RPBE//rev-vdW-DF2 predicts that the reaction AlH3(N(CH3)3)* → AlH3* + N(CH3)3* on Al-terminated RuAl(100) precovered with 1.9 dmbd per nm² (1.61 nm² cell, dmbd: 2,3-dimethylbutadiene) (remark: only an estimate, as no saddle converged) has an energy barrier for the surface reaction from the adsorbed initial state of 0.57 eV and an apparent activation barrier, referenced to the gas-phase reactant of -0.41 eV. r²SCAN predicts that an O atom (bonded to 1 In and 3 Zn; 3.81 Å from the defect) at an O vacancy (charge +2; the missing O was bonded to 2 In and 2 Zn; nearest metals In at 2.4 Å, In at 2.4 Å, Zn at 2.5 Å, Zn at 2.5 Å and Zn at 2.8 Å) in amorphous oxide of In and Zn in the atomic ratio 1:2 (remark: not checked against measurements; a learned potential made the glass; includes a lasting rearrangement of the glass; without the cell's charged background, about 0.2 eV higher per unit of positive charge; with the core hole its sign may differ) has an initial-state O 1s core-level binding energy shift relative to the O average in the defect-free film of -0.17 eV and an O 1s binding energy shift in the initial-state approximation, relative to the same atom without the defect of 0.01 eV. r2SCAN+rVV10 predicts that monolayer SnTe (SnS type) (at -4% biaxial strain, in a form that is relaxed from a start with the two planes slid opposite ways, and the metals close together between the chalcogens, on the polar form's lattice) (remark: not checked against measurements; it has no polar well) has a total energy with respect to the polar structure of 72.16 meV per 4-atom cell. ωB97M-V/C-PCM//B3LYP-D4 with no outer waters predicts that the aqueous equilibrium [Hf(C5H7O2)(OH)3(H2O)] + C5H8O2 ⇌ [Hf(C5H7O2)2(OH)2(H2O)] + H2O (ligand, in any protonation state: acetylacetonate) (remark: not checked against measurements, and ωB97M-V/SMD's mean absolute error on binding constants is 9.3 log units) has a logarithm of the equilibrium constant (log_10 K) at 25 °C of 4.3. LDA on r2SCAN+rVV10 geometries gives a shorted capacitor of polar (Pca21) Hf0.5Zr0.5O2 (001) on Ti-ended TiN(111) and under Nb-ended NbN(111) (8 cation planes thick, ordered alloy, rock-salt TiN and rock-salt NbN strained to fit the film, abrupt single-domain model, polarization counted from cubic fluorite) (remark: not checked against measurements; an electrode reconstructed; a band edge may be pinned at the Fermi level; electrons in the film probably pin an interface's barrier; such voltages were far off in lab checks, mostly with the wrong sign) a V_built-in (top-electrode minus bottom-electrode electron barrier, zero electric displacement) of 0.06 V. HSE06 on r2SCAN geometries predicts that the Ia-3 phase of In2O3 with molybdenum incorporated at 3.12% of its indium sites (9.5×10²⁰ dopants per cm³) (uncharged dopants in a regular array, each next to 6 oxygen atoms, r2SCAN lattice as before doping, point symmetry -3 at the dopant, SOC ignored) (remark: not checked against measurements; another form is close in energy, and other methods may prefer it) has a calculated majority-channel Mo d gap-level centroid, E − E_VBM of 2.43 eV, a calculated onset of the majority-spin Mo d-derived gap states above the VBM of 2.35 eV, a calculated highest energy of the majority-spin Mo d-like gap state above the top of the valence band of 2.47 eV, an occupation of the in-gap Mo d level in the majority-spin channel of 100 % and a molybdenum share of the majority-spin Mo d band in the band gap of 78 %. DD-PBE0 on HSE06 geometries predicts that Si on Hf's site next to Ti on Hf's site in HfO2 (Pca21) (charge +1, spin 1/2, about C1 symmetry, nucleus: O with 1 Si at 1.83 Å and 2 Hf at 2.47 to 2.58 Å, with the most spin) (remark: a lower, rearranged state exists; the electron may be partly the host's own) has an isotropic hyperfine parameter a for ¹⁷O of -47.6 MHz, an A_dip(¹⁷O) (A∥ = A_iso + 2A_dip) of -113 MHz, a ¹⁷O NQCC of -11.2 MHz and a net unpaired spin inside the atomic Voronoi polyhedron of 0.729 electrons. ωB97M-V//r2SCAN+rVV10 predicts that the reaction SiH4(g) → SiH3* + H* (dissociative adsorption; SiH3 goes to the Al atom and H to the N atom) at two top atoms that face each other across a trough (bare Al and bare N) on clean (10-10) surface of AlN (surface cell area 1.23 nm²) (remark: r2SCAN+rVV10 missed its lab check on barriers) has an activation energy from the adsorbed state of 0.83 eV, a TS energy vs. separated reactants of 0.26 eV and a barrier for the reverse reaction of 1.80 eV. ωB97M-V/SMD//B3LYP-D4 predicts that hydrolytic cleavage of the silicon–oxygen bond of the SiO2 model compound Si(OSiH3)(OH)2-OSiH3 by H2O in an aqueous medium (associative pathway in pure water, 2 extra explicit H2O) (remark: this method missed its lab check) has a Gibbs energy change ΔG for forming the prereaction complex from the separated reactants at 25 °C of 15.9 kJ mol⁻¹, an activation free energy from the separated reactants to the first transition state (Si–O bond formation) at 25 °C of 58.4 kJ mol⁻¹, a ΔG of the first intermediate (adduct) vs. separated reactants at 25 °C of 56.0 kJ mol⁻¹, a Gibbs free energy of the second intermediate (adduct) relative to the separated reactants at 25 °C of 90.6 kJ mol⁻¹ and a relative Gibbs energy of the post-reaction complex (25 °C, separated reactants as zero) of 30.6 kJ mol⁻¹. r2SCAN with half a core hole predicts that an O atom (of a hydroxyl; neighbours Ga at 1.88 Å (which has 4 O), In at 2.15 Å (6 O); H at 0.975 Å; 0.98 Å from the defect) at interstitial H (charge +1; as a hydroxyl; nearest metals Ga at 2.4 Å, Ga at 2.6 Å, In at 2.7 Å, Ga at 2.8 Å and Ga at 3.0 Å) in amorphous In-Ga-Zn oxide (In:Ga:Zn = 2:3:1) (1 eV broadening, energy scale calibrated to ZnO's measured peak) (remark: such values missed their lab check; a learned potential made the glass) has an oxygen K-edge XAS onset (0.25 Mb cross-section threshold) of 534.53 eV, an intensity-weighted mean energy of the O K-edge absorption (528–548 eV) of 540.06 eV, an energy position of peak 1 of 2 in the O K-edge X-ray absorption near-edge structure of 536.4 eV and an O K-edge XAS peak position (peak 2 of 2) of 539.9 eV. rev-vdW-DF2 gives the band of the C-C stretch of CH bonded to two C and Pt (mixed with the scissor of CH2 bonded to C and Ir; the lower in wavenumber of 2 such; one mode per cell) at the reacting site after the step Pt(MeCp)Me3 → C9H15Pt* + H* (Pt(MeCp)Me3 dissociates at a C-H bond of the ring's methyl) on Ir(111), with a quarter layer of O in fcc hollows (2×2) (1.0 nm² cell) (remark: such values missed their lab check in r2SCAN+rVV10; the product may have lower forms) a ν̃_harm of 1383 1/cm. TASK on r2SCAN geometries predicts that InN (P63mc) with O on 2.78% of the N sites (8.9×10²⁰ cm⁻³) (periodic array of neutral dopants, at the undoped r2SCAN lattice, no spin-orbit coupling) (remark: not checked against measurements) has a carrier group velocity at the Fermi surface divided by that of the pristine host band, corrected for the array's zone folding of 0.99, an unfolded spectral weight at the Fermi level of 98 %, an O character of the band at the Fermi surface of 1.6 % and a band weight on replaced host atom (undoped, at FS) of 1.7 %. r2SCAN+rVV10 predicts that a single W adatom on monolayer h-BN under 3% of biaxial tension (remark: this method missed its lab check on barriers; functionals disagree on its spin) has a ΔE_hop, easy direction of 0.008 eV. r2SCAN+rVV10 predicts that the reaction Se-Se + H2 → Se-H + H-Se of one molecule with one Se-Se bond in GeSe2 (amorphous) (at one 2.34 Å bond picked as typical, with the attacked Se bonded to 1 Se and 1 Ge, and the leaving Se to 1 Se and 1 Ge at an angle of 102° to the bond, in the product) (remark: a learned potential made the glass) has a Se···Se separation between the attacked centre and the departing atom of 3.51 Å, a separation between the Se under attack and the incoming molecule's attacking H of 1.48 Å, a r(attacking H···transferred H) of 4.16 Å and a d(Se_leaving–H_transferred) of 1.47 Å. HSE06 on r2SCAN geometries gives an O atom (bonded to 1 In, 1 Ga and 1 Zn; 2.74 Å from the defect) at an O vacancy holding two H (charge 0; as two H on metals; the missing O was bonded to 1 Ga and 2 Zn; nearest metals Ga at 1.9 Å, Zn at 1.9 Å, Zn at 2.1 Å, Zn at 3.1 Å and Ga at 3.3 Å) in amorphous In-Ga-Zn-O (In:Ga:Zn = 1:1:2) (remark: such values missed their lab check; a learned potential made the glass) a C_Q (e²qQ/h) of ¹⁷O of 5.85 MHz. PBEsol ΔSCF on HSE06+D3(BJ) geometries predicts that an O atom (bonded to 3 Hf at 2.07 to 2.23 Å; 0.0 Å from the defect's centre; 1.6 Å into the amorphous HfO2 from the interface) at an O dangling bond (backed by three Hf) (charge -1; 1.6 Å into the amorphous HfO2 from the interface) in a stack of amorphous HfO2/monolayer WS2 stack (remark: atoms' shifts narrowly missed their lab check; one small model of the interface) has an O 1s CLS vs. mean BE inside defect-free a-HfO2 of -1.15 eV, an oxygen 1s chemical shift excluding final-state screening, referred to the average photoemission line inside the amorphous HfO2 film without the defect of -0.96 eV and an O 1s final-state shift, referenced to the mean peak position in the interior of the pristine amorphous HfO2 of -0.19 eV. HSE06 gives Se_{P} in ordered Ga0.25Al0.75P (P-43m, No. 215) (alloy with ordered site occupancies) (remark: a further charge may be stable; this method missed its lab check) a maximum stable charge state, q_max of 1 e and a lowest stable charge state q of 0.00 e. LAK on r2SCAN geometries predicts that an O atom (bonded to 1 In and 3 Zn at 1.96 to 2.14 Å) in amorphous oxide of In and Zn in the atomic ratio 1:3 (defect-free, melt-quenched sample 6) (remark: such values missed their lab check; a learned potential made the glass) has a C_Q (e²qQ/h) of ¹⁷O of -2.79 MHz. ωB97M-V/SMD//B3LYP-D4 predicts that the first intermediate in the aqueous cleavage of the Sc-O bond of Sc(OH)2(H2O)-OSi(OH)3 (a cluster model of a silicate of Sc) by HCl (3 further explicit waters, etchant at 1 mol/L, its parts already together, a path on which the metal first binds the new group; at this point: with the bond whole and a new group other than water on the metal) has a Wiberg bond index (WBI) for the Sc-O bond to the departing group of 0.66, an IAO charge on the central Sc atom of 1.25 e, an IAO atomic charge on the departing O atom of -0.99 e and a Sc–Cl Wiberg index for the newly created bond of 0.71. HSE06//r2SCAN+rVV10 gives the removal of one surface atom as SiI(g) on Si(111) slab with I surface coverage of 2.6 atoms per square nanometre, built from the bare (2×2) surface with adatoms and rest atoms (surface unit cell of 1.53 nm²) (remark: not checked against measurements; a rebuilt layer, which a real surface needn't reach; an upper bound) a removal energy of the most easily removed site found, with surface species providing any ligands of 4.50 eV. HSE06 predicts that Na on Cd's site in Mg3CdTe4 (P-43m) (an ordered alloy) (remark: not converged with the cell's size; a lower state may be missing; a charge may not be stable; not checked against measurements) has a full width at half maximum of the emission band at 300 K for electron capture at charge 0 of 0.35 eV. HSE06 on r2SCAN geometries predicts that an In atom (bonded to 5 O; 3.17 Å from the defect) at interstitial H (charge +1; as a hydroxyl; nearest metals Zn at 2.3 Å, Zn at 2.4 Å, Zn at 2.5 Å, Zn at 2.6 Å and Zn at 3.1 Å) in amorphous oxide of In and Zn in the atomic ratio 1:5 (remark: such values missed their lab check, which had only other elements; a learned potential made the glass) has a ¹¹⁵In C_Q of -184 MHz. B3LYP-D4/C-PCM predicts that HF2⁻ attack on SiH(SiH3)2-H (a cluster representing silicon) with Si–H cleavage in water (cluster-continuum, 1 added explicit waters, etchant at 1 M, addition–elimination via an adduct) (remark: this method missed its lab check; rough, as its top isn't a saddle; with so few waters the barrier may be far off) has a free energy difference at 25 °C between the two points that fix the ωB97M-V barrier (upper minus lower) of 91.3 kJ mol⁻¹. r²SCAN predicts that a Ga atom (neighbours O at 1.84, 1.84, 1.87 and 1.87 Å; nearest metal Ga at 2.92 Å; 2.0 Å from the defect) at an O vacancy (charge +2; the missing O was bonded to 3 Ga; nearest metals Ga at 1.8 Å, Ga at 2.0 Å, Ga at 2.4 Å, Ga at 3.2 Å and Ga at 3.2 Å) in amorphous oxide of Ga and Zn in the atomic ratio 5:1 (remark: not checked against measurements; a learned potential made the glass; without the cell's charged background, about 0.2 eV higher per unit of positive charge; with the core hole its sign may differ) has an initial-state Ga 1s core-level binding energy shift relative to the Ga average in the defect-free film of 0.45 eV and a Ga 1s binding energy shift in the initial-state approximation, relative to the same atom without the defect of 0.25 eV.